strained cells' levels (r2SCAN, without spin-orbit coupling) predicts that LuAgSe2 (space group P212121) has a hole deformation potential of 1.5 eV.
strained cells' levels (r2SCAN, without spin-orbit coupling) gives MgAl2SiN4 (space group I-42m) a hole deformation potential of 3.6 eV.
strained cells' levels (r2SCAN, without spin-orbit coupling) gives Th3PN3 (space group R3m) (temperature: 600, bands: hse06, carriers: holes, doping: 19) a hole deformation potential of 3.7 eV.
strained cells' levels (r2SCAN, without spin-orbit coupling) predicts that Cu₂SiTe₃ (space group Cc) has a hole deformation potential of 2.3 eV.
strained cells' levels (r2SCAN, without spin-orbit coupling) gives kesterite ZnAg₂GeS₄ (space group I4̄) a hole deformation potential of 2.6 eV.
strained cells' levels (r2SCAN, without spin-orbit coupling) predicts that monoclinic Cu2SiS3 (space group Cc) has a hole deformation potential of 1.5 eV.
strained cells' levels (r2SCAN, without spin-orbit coupling) predicts that orthorhombic BeSiN2 (space group Pna21) has a hole deformation potential of 3.0 eV.
strained cells' levels (r2SCAN, without spin-orbit coupling) predicts that PbSnS2 (space group Pmc21) has a hole deformation potential of 3.2 eV.
strained cells' levels (r2SCAN, without spin-orbit coupling) predicts that β-SnNa has a hole deformation potential of 1.1 eV.
strained cells' levels (r2SCAN, without spin-orbit coupling) predicts that SnMgK₂Te₄ (space group I4̄2m) has a hole deformation potential of 1.0 eV.
strained cells' levels (r2SCAN, without spin-orbit coupling) gives GeSi₂Te₆ (space group C2/c) a hole deformation potential of 2.4 eV.
strained cells' levels (r2SCAN, without spin-orbit coupling) predicts that orthorhombic lithium gallium disulfide has a hole deformation potential of 2.0 eV.
strained cells' levels (r2SCAN, without spin-orbit coupling) predicts that MgAg₂SiTe₄ (space group I4̄2m) has a hole deformation potential of 1.7 eV.
strained cells' levels (r2SCAN, without spin-orbit coupling) gives chalcopyrite silver gallium ditelluride a hole deformation potential of 2.7 eV.
strained cells' levels (r2SCAN, without spin-orbit coupling) gives GaInCu₂O₄ (space group P3̄m1) a hole deformation potential of 1.9 eV.
strained cells' levels (r2SCAN, without spin-orbit coupling) predicts that Al₂Cu₂TeS₃ (space group C2) has a hole deformation potential of 0.8 eV.
strained cells' levels (r2SCAN, without spin-orbit coupling) predicts that In₄Ba₅Te₄S₇ (space group Imm2) has a hole deformation potential of 1.9 eV.
strained cells' levels (r2SCAN, without spin-orbit coupling) predicts that ScY₃O₆ (space group R3) (temperature: 600, bands: hse06, carriers: holes, doping: 19) has a hole deformation potential of 2.3 eV.
strained cells' levels (r2SCAN, without spin-orbit coupling) predicts that MgZn3O4 (space group Cm) has a hole deformation potential of 1.3 eV.
strained cells' levels (r2SCAN, without spin-orbit coupling) predicts that MgCd2S3 (space group Imm2) has a hole deformation potential of 1.7 eV.
strained cells' levels (r2SCAN, without spin-orbit coupling) predicts that AlZnSbTe (space group Pmn2₁) (temperature: 600, bands: hse06, carriers: holes, doping: 19) has a hole deformation potential of 2.8 eV.
strained cells' levels (r2SCAN, without spin-orbit coupling) gives AlSrSiN₃ (space group Cc) (temperature: 600, bands: hse06, carriers: holes, doping: 19) a hole deformation potential of 2.5 eV.
strained cells' levels (r2SCAN, without spin-orbit coupling) gives Bi₂Se₃ (dibismuth triselenide) (space group Pnma) a hole deformation potential of 1.9 eV.
strained cells' levels (r2SCAN, without spin-orbit coupling) gives orthorhombic germanium(II) selenide (temperature: 300, bands: hse06, carriers: holes, doping: 19) a hole deformation potential of 2.3 eV.